Calculated properties

Crystal, Case, Theory, Remark, U_eff = E(q+1) + E(q−1) − 2E(q) at q = +1 [eV]
interstitial O near the interface of amorphous Al2O3 on amorphous In3GaZn2O8, "2.2 Å into the amorphous Al2O3 from interface 1, bonded to 1 Al + 1 In + 1 O at charge +2, bonded to 2 Al + 1 In at charge -2", HISS, one site in one model; the same calculation in HSE06 missed its lab check, 1.17